- a-Si2N2O, reaction Si-N + HCl → Si-Cl + H-N of one molecule with one Si-N bond, at one 1.72 Å bond picked for a low transition state, with the attacked Si bonded to 1 O and 3 N, and the leaving N to 3 Si at angles of 87° and 122° to the bond, with the molecule beside it, before it reacts: r2SCAN+rVV10 (remark: a learned potential made the glass) Si(attacked)–N(leaving) distance 1.73 Å, interatomic distance from the attacked Si center to the Cl of the reacting molecule 3.30 Å, distance between the Cl of the molecule and the transferred H 1.31 Å, N(leaving)–H(transferred) distance 1.91 Å
- a-SiCN:H with 21 at.% H (modeled as Si46N32C26H28), reaction Si-N + H2 → Si-H + H-N of one molecule with one Si-N bond, in the pre-reaction complex at one representative 1.79 Å Si–N bond, attacked Si coordinated by 4 N, leaving N by 3 Si at 115° and 124° to that bond: r2SCAN+rVV10 (remark: the glass is a bond-switching model) Si(attacked)–N(leaving) distance 1.80 Å, d(Si–H) between the attacked atom and the attacking atom from the molecule 3.23 Å, H···H distance (attacking atom of the molecule to transferred atom) 0.74 Å, N(leaving)–H(transferred) distance 2.29 Å
- a-Si4O5N2, reaction Si-N + HCl → Si-Cl + H-N of one molecule with one Si-N bond, in the product, for one typical 1.71 Å Si–N bond, with the attacked Si bonded to 1 O and 3 N and the leaving N to 3 Si at 113° and 119° to the bond: r2SCAN+rVV10 (remark: a learned potential made the glass; the attacked bond doesn't fully break) Si(attacked)–N(leaving) distance 1.85 Å, interatomic distance from the attacked Si center to the Cl of the reacting molecule 2.42 Å, distance between the Cl of the molecule and the transferred H 2.50 Å, N(leaving)–H(transferred) distance 1.04 Å